Simulation summary

The (110) face of LaSO (Cmce, orthorhombic) (d_slab = 10.9 Å) was studied in GGA-PBE, where its surface formation energy equals 0.82 J/m².